First-principles data

We ran OFR2 on a Mg atom occupying a Ta lattice site in tantalum disilicide (TaSi2) (space group #153) (1 in 9) and found that its DOS near EF (about ±0.4 eV) is 0.277 states/eV per atom.

When Ag4CaSb (space group #216) is calculated with OFR2, the DOS near EF (about ±0.4 eV) is 0.361 states/eV per atom.

When La2AgAuSi2 (space group C2/m) is calculated with r2SCAN meta-GGA, the DOS near EF (about ±0.4 eV) is 0.463 states/eV per atom, the VRH shear modulus G is 44.44 GPa, the polycrystalline Young's modulus (Hill) is 113.9 GPa, the Hill-averaged Poisson ratio is 0.282, the speed of sound (longitudinal, polycrystalline) is 4.410 km s⁻¹ and the transverse elastic wave velocity in the polycrystal is 2.432 km s⁻¹.

We ran HISS on a F atom occupying a S lattice site (site 3 of 6) in SnTaHfS6 (space group #156) (1 in 24) and found that its DOS near EF (about ±0.4 eV) is 0.257 states/eV per atom.